Sc2Ga2GeO8 in C2/m, neutral interstitial Sc (Sc_{i}), 26-atom cell | DFT (PBEsol) (remark: doubtful) | net spin moment of the cell: 0.500 μB | largest spin moment on one atom: 0.061 μB
Zn2SiO4-V in Imma, Cu substituting for Si, 1 in 4 | r2SCAN meta-GGA | net spin moment of the cell: 3 μB | largest spin moment on one atom: 0.936 μB
TiBi2FeO6 in R3, neutral Bi vacancy defect (Vac_{Bi}) (site 1 of 2), 30-atom cell | HSE06 hybrid DFT | net spin moment of the cell: 15 μB | largest spin moment on one atom: 4.152 μB
orthorhombic perovskite SrHfO3 in Pnma, vanadium atom occupying a Sr lattice site, 1 in 8 | MS-B86bl | net spin moment of the cell: 3 μB | largest spin moment on one atom: 2.616 μB
2H-ScCuO2 in P63/mmc, Cr substituting for Sc, 12.5% Cr | DFT-LDA | net spin moment of the cell: 3 μB | largest spin moment on one atom: 3.003 μB
CdSnGe2O7 in Imma, Cu substituting for Cd, 1 in 4 | r2SCANh | net spin moment of the cell: 1 μB | largest spin moment on one atom: 0.739 μB
Nb2Mn3Ir in P63/mmc, neutral Mn-on-Nb antisite, 36-atom cell | r2SCAN meta-GGA (remark: doubtful: the moment doesn't fit the electron count, so bands are partly filled on this k-mesh) | net spin moment of the cell: 37.15 μB | largest spin moment on one atom: 3.767 μB
Fr2CdSe2 in Ibam, neutral Cd vacancy defect (Vac_{Cd}), 30-atom cell | r2SCAN meta-GGA | net spin moment of the cell: 2 μB | largest spin moment on one atom: 0.330 μB
InGa5S6 in P3m1, Zn atom occupying an In lattice site (Zn_{In}), 1 in 4 | DD-RSH-CAM (remark: doubtful) | net spin moment of the cell: 1 μB
elpasolite K2LiAlH6, Co atom occupying a Li lattice site (Co_{Li}), 1 in 4 | PBEsol+SOC | net spin moment of the cell: 1.998 μB | largest spin moment on one atom: 1.711 μB | largest orbital moment on one atom, in size: 0.136 μB
In5GaNAs5 in P1, neutral As vacancy (site 4 of 5), 24-atom cell | DFT (PBEsol) (remark: doubtful) | net spin moment of the cell: 0.111 μB | largest spin moment on one atom: 0.007 μB
alpha-NiMoO4, Pt atom occupying a Ni lattice site (Pt_{Ni}) (site 2 of 2), 1 in 4 | r2SCAN+rVV10 | net spin moment of the cell: 6 μB | largest spin moment on one atom: 1.660 μB